{"formula": "Ag4SrSe2I2", "sg": "P4/mmm", "xc": "GGA-PBEsol", "mass density [g/cc]": 5.890, "mean nearest-neighbour distance [angstrom]": 2.741, "a [angstrom]": 4.625, "cell length c [angstrom]": 12.27, "avg. NN distance at the Ag site (2 neighbors) [angstrom]": 2.553}
{"formula": "Hf3TiS8", "sg": "P-4m2", "xc": "vdW-DF-cx", "direction-averaged hole mass mh (harmonic mean) [m_e]": 0.284}